Simulation summary

According to r²SCAN, an Ag4In(10-11) slab in R-3m, no. 166 (5.1 Å thick film) has a mean distance to the nearest neighbour of 2.781 Å, a distance between the film's outermost nuclei of 3.742 Å and a shortest distance between two atoms of 2.769 Å.

According to r²SCAN, the (10-11) surface of CaSnO3 in R-3 (4.5 Å film) has a surface energy of 1.1 J/m2.

At the HSE06+D3 level, a sheet of PtSe2 in R-3m (2 layers) shows a cleavage energy of 0.3 J/m2.

At the HSE level, the point defect Te_Br (4-fold site) in CsLi2Br3 in P-4m2, no. 115 (1 of 24 replaced) shows a lattice constant a of 4.289 Å, a lattice constant c of 10.02 Å, a mean distance from the doped site to its 4 nearest neighbours of 2.770 Å and a change in volume per atom of 1.221 %.

At the r²SCAN level, TiCuAl in P-6m2, no. 187 shows a formation energy of -0.3 eV/atom.

According to GGA-PBEsol, Co8Sn in I4/mmm, no. 139 has a volume of 11 Å³/atom.

According to r²SCAN, the point defect Pb_Ge in calcium metagermanate perovskite in Pnma, no. 62 (1 of 8 replaced) has a substitution energy of 3.6 eV.

At the HISS level, the point defect O_F (site 2 of 2) in LiVF6 in C2/m, no. 12 (2.78% O substitution) (remark: doubtful) shows a theoretical widest gap near the Fermi level of 4.233 eV.

According to HSE06+D3, Hf2ZrS4Se2 in Cm, no. 8 (remark: doubtful) has a mean electron effective mass of 0.57 m_e.

At the r²SCAN level, Bi substituting for Zn (site 2 of 3) in Be4CdZn3Te8 in P3m1 (16.7% Bi) shows a lattice constant a of 4.166 Å, a lattice constant c of 28.70 Å, a mean distance from the doped site to its 4 nearest neighbours of 3.145 Å and a change in volume per atom of 2.414 %.

According to r²SCAN, the neutral point defect Sb_V in VSbO5 in C2/c, no. 15 (28-atom simulation cell) has a mean outward shift of the defect site's first shell of neighbours of 0.151 Å and a largest shift of a host atom of 0.237 Å.

According to HSE, a Nb8Co(100) slab in I4/mmm, no. 139 (19.2 Å thick film) has a theoretical band gap of 0.0 eV.